{"formula": "bare monoclinic HfO2(-111)", "case": "surface Hf atom (bonded to 6 O, and to N of the adsorbate; 1.3 Å below the adsorbate-free surface's top heavy atom; one of 2 alike) beside the adsorbed product of the step SiMe3(NMe2) → SiMe3* + NMe2*, coverage 0.76 per nm²", "xc": "HSE06 ΔSCF on r2SCAN+rVV10 geometries", "remark": "its lab check passed, but had no case like this; the product may have lower forms; less sure for a transition metal in a compound", "EB(Hf 4f7/2) − EB(substrate Hf 4f7/2) [eV]": -0.09}